{"formula": "Ti2TaMoGe2", "sg": "Pmc21", "xc": "PET-OMat-S (machine-learned potential)", "lowest q = 0 optical phonon frequency ν_opt (minus sign if imaginary) [cm⁻¹]": 96.00}
{"formula": "Fe10CoNi", "sg": "P-1, no. 2", "xc": "EAM (force field)", "volume per atom [Å3/atom]": 11.6}
{"formula": "Fe6AlGe", "sg": "P-6m2, no. 187", "case": "ferromagnetic (0001) sheets with alternating magnetization", "xc": "r²SCAN", "net magnetic moment μ [μB/atom]": 0.07}
{"formula": "Bi2Sb2Se3Te3", "sg": "P2/m, no. 10", "xc": "rVV10", "lowest q = 0 optical phonon frequency ν_opt (minus sign if imaginary) [cm⁻¹]": 13.27}
{"formula": "CsInI3", "sg": "R-3, no. 148", "case": "ε_biax = -0.75% in the (0001) plane", "xc": "CHGNet 0.3.0 (machine-learned potential)", "volume per atom [Å3/atom]": 51.5}
{"formula": "ScPtAuCu", "sg": "Pmmm", "xc": "r²SCAN", "volume per atom [Å3/atom]": 16.0}
{"formula": "Cs3FeO4", "sg": "I4/mmm", "xc": "HSE", "remark": "doubtful: it includes the strain energy of another functional's geometry", "formation energy [eV atom⁻¹]": -1.17}
{"formula": "FePd8", "sg": "I4/mmm, no. 139", "xc": "EAM (force field)", "lowest q = 0 optical phonon frequency ν_opt (minus sign if imaginary) [cm⁻¹]": 104.9}